Simulation summary

Calculations on AgCuZnSiTe4 [I-4] with r2SCAN+rVV10 yield an elastic constant (C11) of 73.2 GPa, an elastic constant (C12) of 45.2 GPa, an elastic constant (C13) of 46.1 GPa, an elastic constant (C33) of 73.1 GPa, an elastic constant (C44) of 29.1 GPa and an elastic constant (C66) of 28.2 GPa.